Crystal; Symmetry; System; Functional; Remark; Result
the reaction PH3* → PH2* + H* on Si-terminated IrSi(011) (axes b < a < c); -; -; optB88-vdW//rev-vdW-DF2; not checked against measurements; reaction energy (each species adsorbed separately) -0.50 eV
In_i in amorphous Si2N2O; -; charge q = +1, EF − E_VBM = Eg/2, mean of the per-cell minimum-energy sites; r²SCAN+rVV10 on r²SCAN geometries; "not checked against measurements; a learned potential made the glass"; "solution energy (against bulk In) 1.02 eV; solution energy (against a free In atom) -1.63 eV"
gas-phase dissociative ionization e⁻ + MoCp2F → MoCpF⁺ + Cp + 2 e⁻; -; -; ωB97M-V//ωB97X-D3(BJ); not checked against measurements; thermochemical threshold energy at 0 K 10.10 eV
amorphous SiO2 with 4.1 OH per nm²; -; "N atom (in C4H12N2Sn; bonded to 2 C and Sn; accepting an H bond from O) of the adsorbed product of the step O-H* + O-Sn(NMe2)3* → (O)2Sn(NMe2)2* + HNMe2 (earlier: Sn(NMe2)4 binds at O-H and loses NMe2 as HNMe2), coverage 0.69 per nm²"; PBEsol ΔSCF on r²SCAN+rVV10 geometries; "not checked against measurements; one small patch, and a learned potential made the glass; the surface is metastable, as it has a lower form; the product may have lower forms"; core-level N 1s binding-energy shift (relative to N bonded to 2 C and Sn in gaseous Sn(NMe2)4) 1.52 eV
wurtzite AlN; -; gold replacing aluminum, ground-state configuration in each charge state; HSE06 hybrid DFT; not checked against measurements; "lowest principal value of the elastic dipole (positive if it expands the crystal) (charge 0) 9.0 eV; middle principal value of the elastic dipole (positive if it expands the crystal) (charge 0) 10.8 eV; highest principal value of the elastic dipole (positive if it expands the crystal) (charge 0) 16.5 eV"
rutile SnO2; P42/mnm, tetragonal; nitrogen replacing oxygen, -1 charge state, 1 × 10²⁰ defects per cm³, excluding scattering by free carriers, isotropic average; HSE06 (partly with r²SCAN force constants) + T-matrix and Boltzmann transport; the same calculation in r2SCAN missed its lab check on dopants that give free carriers; lattice thermal conductivity at 300 K (with only the defect's mass change) 47.7 W/(m K)
single In atom on freestanding InSe monolayer with one Se vacancy in the top Se layer; -; at the saddle point for penetration through the sheet; r²SCAN+rVV10; -; "height above the sheet's mid-plane -0.87 Å; Bader charge of In 0.41 e; Hirshfeld moment of In 0.10 μB; net spin moment 1 μB; shortest In-Se distance 2.66 Å; shortest In-In distance 2.87 Å"
monoclinic HfO2; -; complex formed by interstitial hydrogen and silicon replacing hafnium, ground-state configuration in each charge state; r2SCAN meta-GGA; not checked against measurements; "relaxation volume (charge +1, Fermi level at the valence band top) 3.8 Å³; relaxation volume (charge +1, Fermi level at the conduction band bottom) 4.7 Å³; slope of the formation energy with tensile biaxial strain in the (001) plane (charge +1, Fermi level at the valence band top) 85 meV/%; slope of the formation energy with tensile strain under uniaxial stress along [100] (charge +1, Fermi level at the valence band top) 77 meV/%"
an O dangling bond (backed by two Hf) with added H near the interface of amorphous HfO2 on monolayer WSe2; -; 1.4 Å into the amorphous HfO2 from interface 2; HSE06+D3(BJ); one site in one model; net spin moment (charge state 0) 0.00 μB
Al-N3 dangling bond near the polar Al0.25Ga0.75N/Si3N4 interfaces; -; 0.7 Å into the Al0.25Ga0.75N from interface 1, the metal face, (0001), of Al0.25Ga0.75N against Si3N4, total charge 0, reaction: Al-H + H′2 → Al-H′ + HH′; r²SCAN+rVV10; "one path at one site in one model; more than one step, with one saddle converged; not checked against measurements"; "forward barrier 0.95 eV; reverse barrier 0.95 eV"
bare Cu(111) slab; -; "(cyclopentadienyl)tris(dimethylamido)hafnium adsorbed on a full inhibitor layer of benzotriazole (bound by benzotriazole → C6H4N3* + ½ H2; 4.7 per nm²), 1.48 nm² periodic slab model"; transition-state theory on optB88-vdW//r²SCAN+rVV10; "not checked against measurements; with estimated vibrations"; "log10 of the rate constant of molecular desorption in s⁻¹ (150 °C) 10.6; log10 of the rate constant of molecular desorption in s⁻¹ (250 °C) 12.2"
O interstitial in 2:1:2 (In:Ga:Zn) amorphous In-Ga-Zn oxide; -; site relaxing to an O–O peroxide dimer in the 0 charge state, with neighbors Zn at 1.95 Å and In at 2.14 Å on one end, two In at 2.17 and 2.34 Å on the other; r2SCAN meta-GGA; "a learned potential made the glass; not checked against measurements, and a related check on crystals missed; one site in one model"; transition level above valence band (0/-2) 0.84 eV
a-InGaZnO4 (6.9 OH/nm²); -; "surface In atom (bonded to 4 O, and to F of the adsorbate; 1.4 Å below the adsorbate-free surface's top heavy atom) beside intact adsorbed SiF4, coverage = 0.86/nm2"; HSE06 ΔSCF on r²SCAN+rVV10 geometries; "its lab check passed, but had no case like this; one small patch, and a learned potential made the glass; the surface is metastable, as it has a lower form; its calibration, in a metal, may not carry over; a bond of the surface opens"; core-level In 3d5/2 binding energy (from the vacuum level of the adsorbate-free surface, calibrated to one measured line) 450.22 eV
gas-phase reaction RhBr2 → RhBr + Br; -; -; CCSD(T)//PBE0-D3(BJ); "not checked against measurements; spin-orbit coupling is treated only roughly; the program warned about an electronic state"; bond dissociation enthalpy at 298 K 201.4 kJ/mol
Si(001)-(2×1)-H surface with SB steps (rebonded); -; reaction GeH2(g) + H* → GeH3* (insertion in a surface bond) at a surface Si atom that is rebonded to a step, 4.73 nm² simulation cell; HSE06-D3(BJ)//r²SCAN+rVV10; not checked against measurements; "activation barrier (from the adsorbed state) 0.30 eV; transition-state energy (relative to the separated reactants) -0.81 eV; reverse barrier 1.50 eV"
amorphous In-Ga-Zn oxide (In:Ga:Zn = 5:1:6); -; "Zn atom (neighbours O at 1.96, 1.97, 1.97 and 2.14 Å; H at 1.73 Å; nearest metal Zn at 2.65 Å; 1.73 Å from the defect) at interstitial H (charge 0; as H on metal; nearest metals Zn at 1.7 Å, Zn at 1.7 Å, In at 3.0 Å, Ga at 3.3 Å and Zn at 3.7 Å)"; HSE06 on r²SCAN geometries; "a learned potential made the glass; the structure isn't a minimum in HSE06; this form is never the stable one in HSE06"; "net s spin on the atom (in its PAW sphere) -0.012 electrons; net p spin on the atom (in its PAW sphere) -0.007 electrons; net d spin on the atom (in its PAW sphere) 0.084 electrons"
rubidium–iridium neutral-atom pair in isolation; -; Φ = V/VC, with VC the bare-nucleus Coulomb repulsion, lowest electronic state found; scalar-relativistic r²SCAN; not checked against measurements; "screening function (0.35 Å apart) 0.0825; screening function (0.4 Å apart) 0.0649; screening function (0.45 Å apart) 0.0514; screening function (0.5 Å apart) 0.0406; screening function (0.6 Å apart) 0.0258; screening function (0.7 Å apart) 0.0172"
sodium adatom on a single layer of InSe in vacuum, with no substrate; -; -; rev-vdW-DF2; "a shallow level, mostly set by the cell's size; depends on the cell's size; such values missed their lab check"; "transition level above valence band (+1/0) 1.12 eV; transition level below conduction band (+1/0) 0.35 eV; transition level relative to the vacuum level (+1/0) -5.04 eV"
HfCp(NMe2)3 adsorbed on bare anatase TiO2(101); -; molecularly adsorbed at 0.52 per nm²; r²SCAN+rVV10; the gap nearly closes, so it's sensitive to the cell and method; "shortest bond from adsorbate Hf to surface O 2.32 Å; shortest bond from adsorbate N to surface Ti 2.12 Å; largest change in Hf-N bond length on adsorption 0.288 Å; largest change in Hf-C bond length on adsorption -0.045 Å; largest change in C-N bond length on adsorption 0.033 Å"
aqueous conversion of [Zn(C6H5O2)(H2O)4]⁺ (octahedral, singlet, ligand bound by 1 phenolic O and 1 phenolic OH, protonated at coordinated phenolic O) to [Zn(C6H5O2)(H2O)5]⁺ (octahedral, singlet, ligand bound by 1 phenolic O, protonated at phenolic O); -; "balanced by liquid water; ligand, in any protonation state: catecholate"; PBE0-D3(BJ)/SMD//B3LYP-D4 with no outer waters; not checked against measurements; standard Gibbs energy change at 25 °C 13.4 kJ/mol
Ag5Ba; P6/mmm, hexagonal; orientation-averaged, single crystal, diffuse surface scattering (p = 0); r²SCAN + SOC + a Boltzmann size-effect model; "not checked against measurements; its bulk resistivity comes from a calculation that missed its lab check"; "square-wire resistivity at 295 K (5 nm wide) 69.7 μΩ cm; square-wire resistivity at 295 K (10 nm wide) 49.8 μΩ cm; square-wire resistivity at 295 K (20 nm wide) 39.8 μΩ cm; square-wire resistivity at 295 K (50 nm wide) 34.1 μΩ cm"
cuprite (Cu2O); -; antimony replacing copper; HSE06 hybrid DFT; -; "zero phonon line (electron capture at charge +1) 1.41 eV; relaxation energy (electron capture at charge +1) 0.11 eV; mean phonon energy (electron capture at charge +1) 52 meV; classical barrier to nonradiative capture (electron capture at charge +1) 3.68 eV; emission peak if radiative (electron capture at charge +1) 1.30 eV; emission width at 300 K (electron capture at charge +1) 0.21 eV"
gas-phase reaction CoCp(C2Me2)(CO) → CoCp(CO) + butyne; -; C2Me2: 2-butyne, butyne: 2-butyne; r²SCAN-D4//PBE0-D3(BJ); this method missed its lab check; bond dissociation enthalpy at 298 K 126.9 kJ/mol
gaseous NbFCl⁻; -; triplet, anion of: chlorofluoroniobium; PBE0-D3(BJ)//ωB97X-D3(BJ); a ground state's spin is unsure; electronic energy of the quintet relative to the triplet -0.05 eV